First-principles data

r2SCAN gives Al$_{3}$Cu$_{2}$CoZrScLi [Pm] an average nearest-neighbor distance around Sc (CN = 15) of 3.038 Å and an average nearest-neighbor distance around Li (CN = 15) of 2.998 Å.